DFT results

## amorphous MoO3 with 4.1 OH per nm² (a model of molybdenum's native oxide), MoO2Cl2 adsorbed on a full inhibitor layer of 3-hexyne (bound by hexyne + H* → C6H11*; 2.7 per nm²), less one molecule per cell,, 1.46 nm² cell
rev-vdW-DF2//r²SCAN+rVV10 results
remark: not checked against measurements; one patch of a glass that a learned potential made
energy change on adsorption of the intact molecule (negative if bound): -0.56 eV

## α-quartz silica, nitrogen–tin defect pair (N(O)–Sn(Si)), charge -1, atom: O with 1 Si at 1.59 Å and 1 Sn at 1.96 Å, 2.0 Å from the defect
HSE06 ΔSCF on r²SCAN geometries results
remark: such values missed their lab check
O 1s core-level shift relative to the perfect crystal: -2.02 eV

## bare Pt(111) surface, acetic acid adsorbed, 1.07 nm² supercell
r²SCAN+rVV10 results
remark: its electronic state is in doubt
energy change on adsorption of the intact molecule (negative if bound): -0.87 eV

## SiFN(CH3)2/δ-Ni2Si(100) (Ni-terminated, axes b < a < c)
rev-vdW-DF2 results
shortest N–Ni bond length between adsorbate and surface: 2.04 Å
shortest Si–Ni bond length between adsorbate and surface: 2.18 Å
C–N bond length in the adsorbate: 1.48 Å
N–Si bond length in the adsorbate: 1.80 Å
Si–F bond length in the adsorbate: 1.63 Å

## bare Ru(0001) surface, reaction EtSH → C2H5S* + H* (by C-H scission; EtSH = ethanethiol), cell footprint 1.01 nm², gas pressure set to 10 Pa
transition-state theory on rev-vdW-DF2//r²SCAN+rVV10 results
remark: this method missed its lab check on sticking probabilities; a lower path may exist; assumes that the H is carried off; with estimated vibrations
common logarithm of the net per-site reaction rate in s⁻¹ at 150 °C, competition from other reactions ignored: 4.5
common logarithm of the net per-site reaction rate in s⁻¹ at 250 °C, competition from other reactions ignored: 4.5
common logarithm of the net per-site reaction rate in s⁻¹ at 350 °C, competition from other reactions ignored: 4.4
common logarithm of the net per-site reaction rate in s⁻¹ at 450 °C, competition from other reactions ignored: 4.4

## bare (100) face of MgO, surface Mg atom (bonded to 5 O; 2.2 Å below the adsorbate-free surface's top heavy atom) beside reacted SiMe3Cl (split into C3H9Si (on O) and Cl (on Mg)), 0.71 nm⁻² coverage
HSE06 ΔSCF on r²SCAN+rVV10 geometries results
remark: its lab check passed, but had no case like this; other products may be lower
Mg 2p3/2 CLS relative to the substrate component: 0.52 eV

## amorphous In-Ga-Zn oxide (In:Ga:Zn = 1:3:6), Ga atom (neighbours O at 1.82, 1.87, 1.92 and 2.06 Å; H at 1.71 Å; nearest metal Zn at 2.92 Å; 1.71 Å from the defect) at interstitial H (charge -1; as H on metal; nearest metals Ga at 1.7 Å, Zn at 1.8 Å, Ga at 2.2 Å, Ga at 2.6 Å and In at 3.5 Å)
LAK ΔSCF on r²SCAN geometries results
remark: not checked against measurements; a learned potential made the glass; usually not the lowest form at this charge; without the cell's charged background, about 0.2 eV higher per unit of positive charge
EB(Ga 2p) − ⟨EB(Ga 2p, defect-free film)⟩: -0.36 eV

## gas-phase dissociative ionization e⁻ + SiMe2(OSiH3) → SiMe(OSiH3) + CH3⁺ + 2 e⁻
r²SCAN-D4//ωB97X-D3(BJ) results
remark: not checked against measurements
reaction threshold energy from thermochemistry at 0 K: 12.58 eV

## bare Mo(110) surface, reaction [C5H7O2]* + MoCp2H2 → H* + [C5H7O2]MoH(C5H5)2* (MoCp2H2 = bis(cyclopentadienyl)dihydridomolybdenum) at a full inhibitor layer of acetylacetone (enol) (bound by Hacac → C5H7O2* + ½ H2; 3.3 per nm²), less one molecule per cell,, cell footprint 1.54 nm², gas pressure set to 10 Pa
transition-state theory on optB88-vdW//r²SCAN+rVV10 results
remark: not checked against measurements; from a constrained structure, not a true saddle; the final products' energy is unknown; with estimated vibrations
common logarithm of the net per-site reaction rate in s⁻¹ at 150 °C, competition from other reactions ignored: -48.8
common logarithm of the net per-site reaction rate in s⁻¹ at 250 °C, competition from other reactions ignored: -39.7
common logarithm of the net per-site reaction rate in s⁻¹ at 350 °C, competition from other reactions ignored: -33.5

## shandite-type Rh3In2S2, geometry optimized at the r²SCAN level
GGA-PBEsol results
a-axis ρ₀λ figure of merit in the constant-mean-free-path approximation: 20.7 ×10⁻¹⁶ Ω m²
(ρ₀λ)_c, constant mean free path: 18.5 ×10⁻¹⁶ Ω m²
ρλ product (constant mean free path, from the direction-averaged conductivity): 19.9 ×10⁻¹⁶ Ω m²

## oxidative attack of peracetic acid on the Si–Ge bond of Si(GeH3)(OH)2–GeH3 (a cluster mimicking SiGe) in aqueous medium, 3 more waters included explicitly, 1 mol dm⁻³ etchant, oxidation proceeds stepwise
LC-ωPBE-D3(BJ)/SMD//B3LYP-D4 results
remark: this method missed its lab check
Gibbs free energy of the reactant complex relative to the separated reactants at 25 °C: 16.6 kJ/mol
ΔG‡(TS1) relative to separated reactants (Si–O formation + 2 H transfers, 25 °C): 74.7 kJ/mol
ΔG(INT) vs. separated reactants (adduct, 25 °C): 72.5 kJ/mol
relative free energy ΔG of transition state 2 (Ge–O formation with rupture of Si–Ge and O–O) at 25 °C with the separated reactants taken as zero: 85.7 kJ/mol
ΔG of the product complex vs. separated reactants (25 °C): -452.8 kJ/mol

## gas-phase reaction As(NiPr2)3 → As(NiPr2)2 + NiPr2
r²SCAN-D4//PBE0-D3(BJ) results
remark: not checked against measurements
bond dissociation energy at 298 K (as an enthalpy): 166.6 kJ/mol

## SiO2(C6H5O)(OH)²⁻ (aq), tetrahedral, singlet, ligand bound by 1 phenolic O; ligand, in any protonation state: phenolate
B3LYP-D4/C-PCM with no outer waters results
distance from the most positive H to its bonded O atom: 0.968 Å
vibrational zero-point energy: 302.9 kJ/mol
co-ordination number of the silicon centre: 4

## the gas-phase reaction ZrEt(OMe)3 → ZrEt(OMe)2 + OMe
a collision-limit estimate on CCSD(T)//PBE0-D3(BJ) results
remark: not checked against measurements
log10(k∞,max/s⁻¹) at 200 °C: -36.2
log10(k∞,max/s⁻¹) at 300 °C: -26.5
log10(k∞,max/s⁻¹) at 400 °C: -19.7

## amorphous In-Zn oxide (In:Zn = 1:2), Zn atom (bonded to 4 O; 3.58 Å from the defect) at an O vacancy (charge +2; the missing O was bonded to 3 In and 1 Zn; nearest metals In at 2.3 Å, Zn at 2.5 Å, In at 2.7 Å, In at 3.2 Å and In at 3.3 Å)
LAK on r²SCAN geometries results
remark: such values missed their lab check; a learned potential made the glass; the sign means little, as η is near 1
C_Q (e²qQ/h) of ⁶⁷Zn: -24.3 MHz

## the reaction CH3CH2CH3* → CH3CH2CH2* + H* on Si-terminated HfSi(210) (axes b < c < a)
rev-vdW-DF2 results
remark: not checked against measurements
ΔE of reaction with adsorbates at infinite separation: 0.59 eV

## Mo–O bond cleavage in MoO2(OH)-OMoO2OH (a cluster model of MoO3) by H2O2 in aqueous solution with the reagent's O–O bond left intact, 1 M etchant, 3 more waters treated explicitly, bond from the metal to the incoming group forms first
ωB97M-V/C-PCM//B3LYP-D4 results
remark: this method missed its lab check; no saddle was found, so a constrained structure stands in for it; includes the metal's uptake of water; the metal may hold too few waters; forms with a further bridge, which can be much lower, were left out
free energy of the Mo–O bond-forming transition state TS1 relative to the isolated reactants at 25 °C: 43.6 kJ/mol

## monoclinic hafnium oxide, lithium-on-hafnium substitution, net spin moment: 3 μB for charge +2, 2 μB for charge +1
HSE06 + one-dimensional multiphonon theory results
remark: the same atoms are lower as another defect; the spin is unsure; the host also self-traps holes; from an extrapolated curve; such values missed their lab check badly, and real capture can be far faster
hole capture cross section by direct multiphonon emission at room temperature for the defect in charge state +1: 5.3e-19 cm²
hole capture cross section by direct multiphonon emission at 150 K for the defect in charge state +1: 3.7e-21 cm²
hole capture cross section by direct multiphonon emission at 450 K for the defect in charge state +1: 5.1e-18 cm²
direct multiphonon hole capture coefficient at room temperature for the defect in charge state +1: 3.5e-12 cm³/s
activation energy of the hole capture cross section near 300 K for charge state +1: 0.16 eV

## Cl loss from RuFCl2⁺ to give RuFCl⁺ in the gas phase
ωB97M-V//ωB97X-D3(BJ) results
remark: not checked against measurements; a ground state's spin is unsure
fragmentation energy at 0 K: 2.43 eV

## AlEt3 adsorbed on bare monoclinic ZrO2(-111), molecular adsorbate, areal density 0.75 nm⁻²
r²SCAN+rVV10 results
net Bader charge of the adsorbate: 0.11 e
adsorption-induced vacuum level shift: 0.01 eV

## gas-phase reaction MoCl5 + cyclo[NHSiH2NHSiH2] → Mo(cyclo[NSiH2NHSiH2])Cl4 + HCl, second reactant: a molecular model of a silazane ring of two Si; surface modeled: silicon nitride
PBE0-D3(BJ)//ωB97X-D3(BJ) results
remark: not checked against measurements; a structure keeps a stray imaginary mode
ΔH‡ (298 K, doublet path, vs. separated reactants): -19.5 kJ/mol

## gas-phase reaction PtMe2(PMe3)2 → PtMe(PMe3)2 + Me
a collision-limit estimate on r²SCAN-D4//PBE0-D3(BJ) results
remark: not checked against measurements
log10(k∞,max/s⁻¹) at 200 °C: -8.5
log10(k∞,max/s⁻¹) at 300 °C: -3.6
log10(k∞,max/s⁻¹) at 400 °C: -0.2

## rock salt Al0.75Sc0.25N with Ca on 6.25% of the cation sites and compensating vacancies on 2.08% of the N sites, stress-free, one quasi-random Al33Sc12Ca3N47 cell
HSE06 on r²SCAN+rVV10 geometries results
remark: not checked against measurements
VBM relative to wurtzite, aligned at the anions: 0.92 eV
conduction band minimum relative to that of the wurtzite phase, anion-aligned: -0.66 eV

## h-boron nitride [P63/mmc], vacancy–hydrogen defect pair (v(B)–H(i)), at the measured lattice, charge -1, spin 1/2, about C2v symmetry, nucleus: N with 3 B at 1.44 to 1.48 Å, 2.46 Å from the atom with the most spin, mean of 2 alike
PBEsol on HSE06 geometries results
isotropic part of the nitrogen-14 hyperfine tensor: 7.85 MHz
¹⁴N anisotropic hyperfine constant b (A∥ = a + 2b): 1.56 MHz
¹⁴N nuclear quadrupole coupling constant: 0.07 MHz
Voronoi spin population of the atom: 0.025 electrons

## otherwise hydrogen-terminated Si(110) surface, band of the Si-Cl stretch of Cl bonded to Si (one mode per cell) at the reacting site before the step SiH2Cl* → SiH* + HCl(g) (at two bonded surface atoms (Si-SiH2Cl and Si-H)), cell area 1.3 nm²
GGA-PBEsol results
remark: not checked against measurements; rough, from few k-points
infrared intensity per cell, sum of the two in-plane polarizations: 42 km/mol

## Ag on Sn's site in free-standing monolayer 1T-SnS2
r²SCAN+rVV10 results
remark: a lower bound, as the guest's own compounds aren't counted; not checked against measurements
neutral defect formation energy (Sn-rich, Ag from fcc Ag): 2.96 eV
neutral defect formation energy (S-rich, Ag from fcc Ag): 1.58 eV

## the aqueous cleavage of the Si-N bond of Si(OPO(OH)2)(OH)2-NHSiH3 (a cluster model of nitride in phosphoric acid) by F⁻, 3 further explicit waters, etchant at 1 mol/L, associative path
r²SCAN-D4/SMD//B3LYP-D4 results
remark: this method missed its lab check
ΔG of the product complex vs. separated reactants (25 °C): -85.8 kJ/mol

## the aqueous half-reaction [Cu(NH3)3(H2O)2]²⁺ + e⁻ ⇌ [Cu(NH3)3]⁺ + 2 H2O
r²SCAN-D4/SMD//B3LYP-D4 with no outer waters and a literature proton hydration energy results
remark: the same calculation in ωB97M-V/SMD missed its lab check; the method's mean absolute error on like measurements is 0.26 V
standard half-cell reduction potential versus SHE: 0.10 V

## bare Cu(111) surface, tricarbonyl(trimethylenemethane)ruthenium adsorbed on a full inhibitor layer of pyridine (bound by pyridine → C5H4N* + ½ H2; 4.7 per nm²), cell footprint 1.48 nm², gas pressure set to 10 Pa
transition-state theory on optB88-vdW//r²SCAN+rVV10 results
remark: not checked against measurements; with estimated vibrations
log10 θeq of the intact molecule at 250 °C, neglecting reactions: -8.6

## Si-terminated IrSi(011) slab with Cu substituted at one Si site 2.7 Å below the surface, lattice parameters b < a < c
rev-vdW-DF2 results
remark: this method missed its lab check on pure metals
substitution energy of Cu for Si relative to bulk Cu and bulk Si: 2.71 eV
energy change on moving the impurity to this site from an equivalent site 4.5 Å below the surface: 0.17 eV

## non-crystalline Ga-Zn oxide of metal composition Ga:Zn = 1:5, Zn atom (bonded to 3 O; to 4 O without the defect; 2.54 Å from the defect) at an O vacancy (charge +2; the missing O was bonded to 4 Zn; nearest metals Zn at 2.4 Å, Zn at 2.5 Å, Zn at 2.5 Å, Zn at 2.7 Å and Zn at 3.6 Å)
r²SCAN results
remark: such values missed their lab check; a learned potential made the glass
C_Q (e²qQ/h) of ⁶⁷Zn: 56.4 MHz
ηQ: 0.29

## gaseous TaFCl, name: chlorofluorotantalum
B2GP-PLYP-D3(BJ)//ωB97X-D3(BJ) results
remark: not checked against measurements; a ground state's spin is unsure
first vertical ionization energy: 8.22 eV
adiabatic ionisation energy: 7.87 eV
EA_vert: 1.45 eV
EA (adiabatic): 1.47 eV
vertical electron detachment energy of the anion: 1.53 eV